Calculated properties

Task: estimate the HSE06 result for the (Cl_O + La_Zr) complex in monoclinic zirconium oxide (charge -1, spin 1/2, on the O site with 3 Zr at a mean 2.09 Å, about C1 symmetry, nucleus: Cl with 2 Zr at 2.46 to 2.49 Å, 2 O at 2.60 to 2.67 Å and 1 La at 2.78 Å, part of the defect, 2.49 Å from the atom with the most spin) (remark: the isotropic part lacks core polarization; in a test radical the isotropic part was over 25% off the all-electron value).
Answer: ³⁵Cl A-tensor eigenvalue with the smallest absolute value -1.91 MHz, ³⁵Cl HFC tensor principal component (intermediate in magnitude) -2.45 MHz and ³⁵Cl HFC tensor principal component (largest in magnitude) -3.33 MHz

Task: estimate the HSE06 result for the (Li_Zn + v_Zn) complex in zinc(II) oxide (ZnO) (charge -1, spin 1, about C1 symmetry, nucleus: Zn with 4 O at 1.95 to 1.97 Å, 1.97 Å from the atom with the most spin, the lower in isotropic coupling's size of 2 such).
Answer: eQV_zz/h (⁶⁷Zn) 8.87 MHz, electric field gradient asymmetry parameter 0.29, spin-up minus spin-down electron count in the atom's Voronoi cell 0.007 electrons, net s-electron spin within the atom's projector augmented-wave sphere -0.005 electrons, site-projected net spin of p character (PAW sphere) -0.007 electrons and integrated d spin density inside the atomic PAW sphere 0.018 electrons

Q: What does RPBE//rev-vdW-DF2 give for SiH2I2* → SiH2I* + I*, Co/Si-terminated CoSi(100), 1.3 iPr-amd nm⁻² precoverage (1.56 nm² cell, iPr-amd: N,N'-diisopropylacetamidinate) (remark: the clean surface's cell may differ in width)?
A: The transition-state energy relative to that on the clean surface, both referenced to the gas phase is 1.48 eV.

Q: What does optB88-vdW//rev-vdW-DF2 give for the splitting of surface-bound Rh(CH2CHCH2)(CO)2 into surface-bound Rh(CH2CHCH)(CO)2 and H on the Al/Rh-terminated (110) face of RhAl already carrying 2.0 CH2CHCH2 adsorbates per square nanometer (periodic surface cell of 1.01 square nanometres) (remark: the same calculation in rev-vdW-DF2 missed its lab check on clean surfaces' barriers)?
A: The activation barrier relative to the adsorbed reactant is 1.09 eV, the transition-state energy referenced to the vapour-phase reactant is -1.70 eV and the transition-state energy relative to that on the clean surface, both referenced to the gas phase is 0.01 eV.

Task: estimate the LAK on r²SCAN geometries result for a Ga atom (neighbours O at 1.85, 1.85, 1.93 and 1.96 Å; nearest metal In at 3.05 Å; 1.97 Å from the defect) at an O vacancy with one H 3.2 Å away (charge 0; as H on metal; the missing O was bonded to 1 In and 2 Ga; the metals nearest to the vacant site are In at 1.6 Å, Ga at 2.0 Å, Ga at 2.7 Å, Ga at 3.5 Å and In at 3.7 Å) in amorphous oxide of In and Ga in the atomic ratio 1:1 (remark: not checked against measurements; a learned potential made the glass; the isotropic part lacks core polarization; this form is never the stable one in HSE06).
Answer: ⁶⁹Ga isotropic hyperfine coupling constant 78.0 MHz, principal value of A(⁶⁹Ga) with the smallest magnitude 58.0 MHz, intermediate-magnitude principal value of the ⁶⁹Ga hyperfine tensor 61.0 MHz and principal value of A(⁶⁹Ga) with the largest magnitude 115 MHz

Q: What does RPBE//rev-vdW-DF2 give for the Ru(C6H6)* → Ru* + C6H6* step on a RuAl(100) surface terminated by Al and precovered with 9.3 Al atoms per nm² (periodic surface cell of 1.07 square nanometres) (remark: this method puts whole depositions too far uphill)?
A: The ΔE_rxn (species adsorbed separately) is 0.65 eV.

Q: What does HSE06 on r²SCAN geometries give for an O atom (bonded to 2 Ga and 2 Zn; 3.07 Å from the defect) at interstitial H (charge +1; as a hydroxyl; nearest metals Ga at 2.4 Å, Ga at 2.4 Å, Zn at 2.6 Å, Zn at 2.7 Å and In at 2.8 Å) in amorphous oxide with a metal composition of In:Ga:Zn = 1:2:1 (remark: such values missed their lab check; a learned potential made the glass)?
A: The C_Q (e²qQ/h) of ¹⁷O is -3.14 MHz.

Task: estimate the HISS result for silicon dangling bond with two Si neighbors and one O neighbor, near the interface between Si(001) and HfSiO4 (0.7 Å into the Si from interface 1, the upper (001) face of Si against HfSiO4, total charge 0, reaction: Si• + H2O → Si-OH + H) (remark: one path at one site in one model; the start was held apart, and is no minimum; the released atom ends up bonded, not free; more than one step, with one saddle converged; the path dips below its start; not checked against measurements).
Answer: forward reaction barrier 0.28 eV

Q: What does HSE06 give for the (Ga_In + Mo_In) complex in bixbyite indium sesquioxide (Ia-3) (charge +2, spin 1/2, on the In site with 6 O at a mean 2.19 Å and the In site with 6 O at a mean 2.19 Å, about C1 symmetry, nucleus: In with 6 O at 2.12 to 2.29 Å, 3.38 Å from the atom with the most spin) (remark: the isotropic part lacks core polarization)?
A: The isotropic hyperfine coupling constant a_iso for ¹¹⁵In is 186 MHz and the ¹¹⁵In anisotropic HF coupling A_aniso (A∥ = A_iso + 2A_aniso) is 4.68 MHz.

Task: estimate the r2SCAN result for interstitial H in a stack of amorphous SiO2 between TaN(001) electrodes with 4.0 more O per nm² (3.2 Å inside the electrode from interface 1, 8.0×10¹³ per cm²) (remark: one site in one model).
Answer: closest-neighbor bond length of the H atom, to Ta 1.780 Å and Q_Bader(H) -0.51 e

Task: estimate the DD-PBE0 on r²SCAN geometries result for interstitial Rh in amorphous GeSe (averaged over cells with only the lowest-energy site of each counted) (remark: not checked against measurements; a learned potential made the glass).
Answer: (+3/+1) transition level above the valence band 0.27 eV and (+1/0) donor level above the valence band 0.69 eV

Task: estimate the r2SCAN result for a Ga atom (bonded to 4 O; 2.97 Å from the defect) at an O vacancy holding one H (charge +1; as H on metal; the missing O was bonded to 2 Ga and 1 Zn; nearest metals Ga at 2.1 Å, Zn at 2.3 Å, Ga at 2.4 Å, Ga at 3.0 Å and Zn at 3.2 Å) in amorphous oxide of Ga and Zn in the atomic ratio 1:2 (remark: such values missed their lab check; a learned potential made the glass; includes a lasting rearrangement of the glass).
Answer: C_Q(⁷¹Ga) 7.3 MHz and quadrupolar asymmetry parameter η_Q 0.80

Task: estimate the HSE06 on r²SCAN geometries result for an O atom (bonded to 3 Ga at 1.85 to 1.94 Å) in amorphous oxide of In and Ga in the atomic ratio 1:5 (melt-quench model no. 6, without defects) (remark: such values missed their lab check; a learned potential made the glass).
Answer: C_Q (e²qQ/h) of ¹⁷O 6.62 MHz

Task: estimate the PBEsol result for 1L In2SeTe2 (α-In2Se3 prototype, bottom→top Te-In-Se-In-Te) (geometry optimized from a polar guess, CN 4 metal at the bottom and CN 6 metal at the top) (remark: not checked against measurements).
Answer: cell parameter a 4.251 Å, out-of-plane distance Δz between the two surface atomic planes 6.97 Å, z of the middle anion minus the mean metal z 0.472 Å, vertical 2D polarization (up is positive) -9.02 pC/m and V(top vacuum) − V(bottom vacuum) -1.019 V

Task: estimate the r²SCAN+rVV10 result for the band of the antisymmetric C-H stretch of CH3 bonded to N (2 modes per cell) at the reacting site after the step NMe2* → NMe* + CH3* (earlier: NMe2 is adsorbed alone) on uncovered (0001) face of ruthenium (slab model with a cell area of 1.0 nm²) (remark: not checked against measurements; the product may have lower forms).
Answer: out-of-plane IR intensity per cell 0.0 km/mol

Q: What does r²SCAN on r²SCAN+rVV10 geometries give for the reaction Sr-O + NH3 → Sr-NH2 + H-O of one molecule with one Sr-O bond in amorphous SrTiO3 (at one 2.41 Å bond picked for a low transition state, with the attacked Sr bonded to 7 O, and the leaving O to 2 Ti and 1 Sr at angles of 106° and 159° to the bond) (remark: the same calculation in r2SCAN+rVV10 missed its lab check on reaction energies; a learned potential made the glass; other bonds change too; the search is unsure in glasses with a metal; the attacked bond doesn't fully break)?
A: The Δ_rE relative to the infinitely separated molecule and glass, negative if exoergic is 0.51 eV.